Calculated properties

1. amorphous Si3N4 with 4.3 NH2 and 4.3 NH per nm², reaction Mo(MeCp)(CO)2(NO) → Mo(MeCp)(CO)(NO)* + CO (Mo(MeCp)(CO)2(NO) = dicarbonyl(methylcyclopentadienyl)(nitrosyl)molybdenum) at a full inhibitor layer of acetic acid (bound by AcOH + NH2* → C2H3O2* + NH3; 4.3 per nm²), less one molecule per cell,, 1.16 nm² cell: r2SCAN+rVV10 (remark: one patch of a glass that a learned potential made; the slab has a lower form) interatomic distance between the reacting molybdenum and nitrogen atoms at the transition state 2.30 Å, interatomic distance between the reacting molybdenum and carbon atoms at the transition state 2.46 Å